Within PBE0-D3(BJ)//ωB97X-D3(BJ), the gas-phase dissociative electron attachment e⁻ + SnMe2Et → SnMe2⁻ + C2H5 (remark: not checked against measurements) is found to have a thermochemical threshold energy at 0 K of 0.70 eV.
Within r2SCAN-D4//ωB97X-D3(BJ), the electron-attachment-induced fragmentation of vapor-phase CoF3 into CoF2⁻ and neutral F (remark: not checked against measurements) is found to have a thermochemical threshold energy at 0 K of 1.57 eV.
dissociative ionization of gaseous P(SiH3)2 by electron impact to give P(SiH3) + SiH3⁺ + 2 e⁻ was studied in ωB97M-V//ωB97X-D3(BJ) (remark: not checked against measurements), where its thermochemical threshold energy at 0 K equals 10.93 eV.
the gas-phase dissociative ionization e⁻ + C5F10O → i-C3F7 + CF3CO⁺ + 2 e⁻ (parent molecule: perfluoro(3-methyl-2-butanone)) was studied in r2SCAN-D4//ωB97X-D3(BJ), where its thermochemical threshold energy at 0 K equals 11.76 eV.
Within PBE0-D3(BJ)//ωB97X-D3(BJ), the gas-phase dissociative ionization e⁻ + MoO2EtCl → MoO2Et + Cl⁺ + 2 e⁻ (remark: not checked against measurements) is found to have a thermochemical threshold energy at 0 K of 17.24 eV.
the gas-phase dissociative ionization e⁻ + GaMeEt → GaEt⁺ + CH3 + 2 e⁻ was studied in CCSD(T)//ωB97X-D3(BJ) (remark: not checked against measurements), where its thermochemical threshold energy at 0 K equals 8.89 eV.
Within CCSD(T)//ωB97X-D3(BJ), the gas-phase ion-pair formation e⁻ + ZnMe(NHMe) → Zn(NHMe)⁺ + CH3⁻ + e⁻ (remark: not checked against measurements; a ground state's spin is unsure; spin-contaminated) is found to have a thermochemical threshold energy at 0 K of 11.02 eV.
the gas-phase dissociative electron attachment e⁻ + PtHMe3 → PtHMe2 + CH3⁻ was studied in B2GP-PLYP-D3(BJ)//ωB97X-D3(BJ) (remark: not checked against measurements), where its thermochemical threshold energy at 0 K equals 1.92 eV.
dissociative ionization of gas-phase RhCl(PF3)2 by electron impact to give Rh(PF3)2⁺ + Cl + 2e⁻ was studied in r2SCAN-D4//ωB97X-D3(BJ) (remark: not checked against measurements), where its thermochemical threshold energy at 0 K equals 11.33 eV.
the gas-phase dissociative electron attachment e⁻ + PH2(SiMe3) → PH2⁻ + SiMe3 was studied in ωB97M-V//ωB97X-D3(BJ) (remark: not checked against measurements), where its thermochemical threshold energy at 0 K equals 2.06 eV.
the gas-phase electron-impact dissociative ionization Rh(OAc) + e⁻ → OAc⁺ (rearranged) + Rh + 2e⁻ was studied in B2GP-PLYP-D3(BJ)//ωB97X-D3(BJ) (remark: not checked against measurements; a ground state's spin is unsure; an atom's spin-orbit lowering may be too small), where its thermochemical threshold energy at 0 K equals 11.16 eV.
Within r2SCAN-D4//ωB97X-D3(BJ), the gas-phase dissociative ionization e⁻ + MoCp2Br → MoCp2⁺ + Br + 2 e⁻ (remark: not checked against measurements) is found to have a thermochemical threshold energy at 0 K of 8.87 eV.
dissociative ionization of gas-phase SiH2FBr by electron impact to give SiH2Br⁺ + F + 2e⁻ was studied in ωB97M-V//ωB97X-D3(BJ) (remark: not checked against measurements), where its thermochemical threshold energy at 0 K equals 14.21 eV.
Within CCSD(T)//ωB97X-D3(BJ), the gas-phase dissociative ionization e⁻ + P2H4 → PH2PH + H⁺ + 2 e⁻ (parent molecule: diphosphane) (remark: not checked against measurements) is found to have a thermochemical threshold energy at 0 K of 16.92 eV.
the gas-phase DEA channel ZrO(OH)2 + e⁻ → ZrO(OH)⁻ + OH was studied in CCSD(T)//ωB97X-D3(BJ) (remark: not checked against measurements), where its thermochemical threshold energy at 0 K equals 3.82 eV.
Within B2GP-PLYP-D3(BJ)//ωB97X-D3(BJ), the electron-attachment-induced fragmentation of vapor-phase C2F3Cl into C2F3⁻ and neutral Cl (parent molecule: chlorotrifluoroethylene) (remark: not checked against measurements) is found to have a thermochemical threshold energy at 0 K of 1.77 eV.
the gas-phase dissociative electron attachment e⁻ + B(CH2SiMe3)Cl2 → B(CH2SiMe3)Cl + Cl⁻ was studied in B2GP-PLYP-D3(BJ)//ωB97X-D3(BJ) (remark: not checked against measurements), where its thermochemical threshold energy at 0 K equals 1.65 eV.
Within ωB97M-V//ωB97X-D3(BJ), the gas-phase reaction e + RhI2 → RhI + I⁺ + 2e (remark: not checked against measurements; includes a large, rough spin-orbit shift; a ground state's spin is unsure) is found to have a thermochemical threshold energy at 0 K of 12.07 eV.
Within B2GP-PLYP-D3(BJ)//ωB97X-D3(BJ), the gas-phase dissociative ionization e⁻ + Ir(MeCp)(CO) → Ir(MeCp) + CO⁺ + 2 e⁻ (remark: not checked against measurements; a ground state's spin is unsure) is found to have a thermochemical threshold energy at 0 K of 17.18 eV.
Within r2SCAN-D4//ωB97X-D3(BJ), the gas-phase dissociative ionization e⁻ + SiCl3(OtBu) → SiCl2(OtBu)⁺ + Cl + 2 e⁻ (remark: not checked against measurements) is found to have a thermochemical threshold energy at 0 K of 11.70 eV.
Within r2SCAN-D4//ωB97X-D3(BJ), the gas-phase dissociative ionization e⁻ + FeCpCl(CO) → FeCl(CO)⁺ + Cp + 2 e⁻ (remark: not checked against measurements; a ground state's spin is unsure) is found to have a thermochemical threshold energy at 0 K of 11.23 eV.
the electron-attachment-induced fragmentation of vapor-phase SnOF into SnO⁻ and neutral F was studied in r2SCAN-D4//ωB97X-D3(BJ) (remark: not checked against measurements), where its thermochemical threshold energy at 0 K equals 2.39 eV.
Within PBE0-D3(BJ)//ωB97X-D3(BJ), O⁻ formation via the gas-phase ion-pair process LaO + e → O⁻ + La⁺ + e (remark: not checked against measurements; an atom's spin-orbit lowering may be too small) is found to have a thermochemical threshold energy at 0 K of 11.80 eV.
Within ωB97M-V//ωB97X-D3(BJ), the gas-phase ion-pair formation e⁻ + Si(nBu)Cl3 → Si(nBu)Cl2⁺ + Cl⁻ + e⁻ (remark: not checked against measurements) is found to have a thermochemical threshold energy at 0 K of 7.93 eV.
Within ωB97M-V//ωB97X-D3(BJ), the gas-phase dissociative ionization e⁻ + BH3(SMe2) → BH2(SMe2) + H⁺ + 2 e⁻ (remark: not checked against measurements) is found to have a thermochemical threshold energy at 0 K of 17.50 eV.
the gas-phase reaction e + SOCl → SCl + O⁺ + 2e was studied in r2SCAN-D4//ωB97X-D3(BJ) (remark: not checked against measurements), where its thermochemical threshold energy at 0 K equals 18.71 eV.
Within ωB97M-V//ωB97X-D3(BJ), the gas-phase dissociative ionization e⁻ + SiH3(NHMe) → SiH3 + NHMe⁺ (rearranged) + 2 e⁻ (remark: not checked against measurements) is found to have a thermochemical threshold energy at 0 K of 10.05 eV.
Within r2SCAN-D4//ωB97X-D3(BJ), the CF3⁺ + OH + 2e⁻ channel in electron ionization of gas-phase CF3OH (parent molecule: trifluoromethanol) is found to have a thermochemical threshold energy at 0 K of 13.73 eV.
Within ωB97M-V//ωB97X-D3(BJ), the gas-phase dissociative ionization e⁻ + SO2F2 → SOF2⁺ + O + 2 e⁻ (remark: not checked against measurements) is found to have a thermochemical threshold energy at 0 K of 16.26 eV.
the gas-phase ion-pair formation e⁻ + SnCl(NMe2) → Sn(NMe2)⁺ + Cl⁻ + e⁻ was studied in CCSD(T)//ωB97X-D3(BJ) (remark: not checked against measurements), where its thermochemical threshold energy at 0 K equals 6.89 eV.
the gas-phase ion-pair dissociation e⁻ + TaCl2Br3 → TaCl2Br2⁺ + Br⁻ + e⁻ was studied in PBE0-D3(BJ)//ωB97X-D3(BJ) (remark: not checked against measurements), where its thermochemical threshold energy at 0 K equals 6.66 eV.
the gas-phase dissociative electron attachment e⁻ + Si(SiMe3)Cl3 → Si(SiMe3)Cl2⁻ + Cl was studied in ωB97M-V//ωB97X-D3(BJ) (remark: not checked against measurements), where its thermochemical threshold energy at 0 K equals 2.43 eV.